DFT results

compound, space group, method, shear modulus [GPa], Young's modulus [GPa]
Mg1 Se4 Zn3, "I-42m, tetragonal", DFT (r2SCAN), 26, 68
Bi1 Pd6 Sc1, "P4/mmm, tetragonal", DFT (r2SCAN), 57, 151
YZr4N4, C2/m, DFT (r2SCAN), 119, 297
spinel MnCr2S4, -, DFT (r2SCAN), 37, 97
Ba3 Nb2 O9 Zr1, "P6_3/mmc, hexagonal", DFT (r2SCAN), 73, 187
CdS2O3·2H2O, "P2_1/c, monoclinic", r2SCAN+rVV10, 14, 36
Ag3 La1 Ni4 O12, "Im-3, cubic", DFT (r2SCAN), 90, 235
Al3 Co4 Fe1, "P4/mmm, tetragonal", DFT (r2SCAN), 127, 313